DFT results

At the RPBE//rev-vdW-DF2 level, the reaction CH3CCH* → CH2CCH* + H* on Mo(111) (remark: not checked against measurements) shows a reaction energy (each species adsorbed separately) of -0.35 eV. According to rev-vdW-DF2//r²SCAN+rVV10, the reaction SiH3(NiPr2) → SiH3* + NiPr2* (dissociative adsorption) on Ru(0001) with O adatoms occupying one in four hcp hollows in a (2×2) array (surface cell area 1.01 nm²) (remark: not checked against measurements; other bonds change too) has a reaction energy (from the separated reactants to the product) of -0.83 eV. According to ωB97M-V//r²SCAN+rVV10, the reaction C2H5O* + H2O → EtOH + OH* at a full inhibitor layer of ethanol (bound by EtOH + OH* → C2H5O* + H2O; 3.4 per nm²) on a-SiO₂ slab with 4.1 surface OH per nm² (1.45 nm² surface unit cell) (remark: r2SCAN+rVV10 missed its lab check on layers' densities and losses; one patch of a glass that a learned potential made; the slab has a lower form) has a reaction energy (from the separated reactants to the adsorbed products) of -0.43 eV, a reaction energy (from the separated reactants to the separated products) of 0.18 eV and a desorption energy of the gaseous product of 0.61 eV. According to rev-vdW-DF2, the reaction Rh(C2H4)(Cp)* → Rh(C2H4)* + (Cp)* on Rh(211) (remark: this method puts whole depositions too far uphill) has a reaction energy (each species adsorbed separately) of -0.62 eV. At the RPBE//r²SCAN+rVV10 level, the reaction Cl* + H* → HCl(g) (recombinative desorption) at neighbouring atoms of two dimers in one row (Si-Cl and Si-H) on otherwise H-covered Si(001)-2×1 under −1.5% in-plane strain (surface cell area 2.29 nm²) (remark: not checked against measurements) shows a reaction energy (to the separated products) of 2.76 eV. At the optB88-vdW//rev-vdW-DF2 level, the reaction TiCpN* → TiN* + (Cp)* on N/Ti-terminated TiN(100) (remark: this method puts whole depositions too far uphill) shows a reaction energy (each species adsorbed separately) of 1.43 eV. At the r²SCAN+rVV10//rev-vdW-DF2 level, the elementary step CH₃C(C)O* + * → CH₃CO* + C* on Ir(111) (remark: not checked against measurements) shows a reaction energy (each species adsorbed separately) of -0.36 eV. At the rev-vdW-DF2//r²SCAN+rVV10 level, the reaction MoCl5 → MoCl4* + Cl* on bare Cu(111) surface (0.88 nm² surface unit cell) (remark: not checked against measurements) shows a reaction energy (from the separated reactants to the adsorbed products) of -2.82 eV. At the r²SCAN+rVV10//rev-vdW-DF2 level, the dissociation of adsorbed CH₃NH into adsorbed CH₃N and H on the Al/Rh-terminated RhAl(110) surface (remark: not checked against measurements) shows a reaction energy (each species adsorbed separately) of -0.26 eV. At the optB88-vdW//rev-vdW-DF2 level, the reaction SiF2I* → SiF2* + I* on Ni/Si-terminated NiSi(111) (remark: not checked against measurements) shows a reaction energy (each species adsorbed separately) of -0.55 eV.